* zincblende InP [#216], Mn dopant on an In site (Mn_In), q = -1, S = 5/2, approximately Td symmetry: DD-PBE0 on HSE06 geometries integrated spin density summed over all In sites 0.19 electrons, integrated spin density summed over all Mn sites 4.56 electrons, integrated spin density summed over all P sites 0.25 electrons